DFT results

According to r²SCAN, Ac2Si2S7 in No. 2 has a density of 4.31 g/cm³, an energy above competing phases of 58 meV/atom and a cohesive energy of 4.95 eV/atom.

At the r²SCAN level, Sc3Ta2Pb2B8 in P-6m2 shows a density of 8.77 g/cm³, an energy above competing phases of 78 meV/atom, a cohesive energy of 6.29 eV/atom and a states at Fermi level of 0.15 per eV per atom.